First-principles data

AlCp adsorbed on Al/Ni-terminated NiAl(110) was studied in rev-vdW-DF2, where its shortest bond from adsorbate Al to surface Ni equals 2.38 Å, its shortest bond from adsorbate Al to surface Al equals 2.84 Å, its Al-C bond length within the adsorbate equals 2.25 Å and its longest C-C bond length within the adsorbate equals 1.43 Å.